Computed values

Calculations on N3Cl (space group Cmc21) with HSE06+D3 yield a longest Cl bond length in the first coordination shell of 1.719 Å.

Calculations on C12H16Cl2AuN4O2 (space group P-1) ((001) plane strained biaxially by -1.6%) with r²SCAN+D3(BJ) yield a longest Cl bond length in the first coordination shell of 2.661 Å and an out-of-plane strain ε⊥ for the (001) orientation of 1.211 %.

With HSE06+D3, we obtain for C18H10Cl2 (space group P-1) (at a pressure of 1 GPa) a longest Cl bond length in the first coordination shell of 1.716 Å and a volume change of -7.058 %.

With r²SCAN+D3(BJ), we obtain for C16H11ClO (space group P1) ((001) plane strained biaxially by +1%) a longest Cl bond length in the first coordination shell of 1.735 Å and an out-of-plane strain ε⊥ for the (001) orientation of -0.870 %.